DFT results

I substituting for Br (IBr) in a sheet of C3NH5Br (25% I doping) was studied in TASK (remark: doubtful), where its electron affinity (EA) equals 2.56 eV. The (11-20) surface of KNaTeBr6 (space group P312) (7.3 Å film) was studied in PBEsol, where its electron affinity (EA) equals 4.24 eV. Within rev-vdW-DF2, the (110) monoclinic Nb2Ca2O7 surface (space group C2/m) (16.4 Å thick film) is found to have an electron affinity (EA) of 3.01 eV. the (11-20) rhombohedral AuSr2N surface (space group R-3m) (7.6 Å thick film) was studied in HISS, where its electron affinity (EA) equals 1.92 eV. the (11-20) rhombohedral NaF3 surface (space group R-3m) (7.4 Å thick film) was studied in PBEsol, where its electron affinity (EA) equals 6.05 eV. Within PBEsol, the (100) orthorhombic TaYN2O surface (space group Pnma) (11.4 Å thick film) is found to have an electron affinity (EA) of 3.50 eV. Within r²SCAN, the (10-11) surface of Sr2CN2F2 (space group P-3m1) (9.6 Å film) is found to have an electron affinity (EA) of 0.86 eV. the (100) tetragonal NbSrNO2 surface (space group I4cm) (5.5 Å thick film) was studied in PBEsol, where its electron affinity (EA) equals 2.18 eV. the (10-10) rhombohedral ZnK4Sb2 surface (space group R-3m) (5.1 Å thick film) was studied in LDA, where its electron affinity (EA) equals 1.81 eV. the (010) monoclinic Al2GaP2Sb surface (space group Cm) (10.0 Å thick film) was studied in PBEsol, where its electron affinity (EA) equals 4.53 eV. the (001) monoclinic TaLaO4 surface (7.6 Å thick film) was studied in HSE06, where its electron affinity (EA) equals 1.13 eV. Within HSE06, the (100) monoclinic B5P2AsSb2 surface (space group C2) (7.7 Å thick film) is found to have an electron affinity (EA) of 4.34 eV.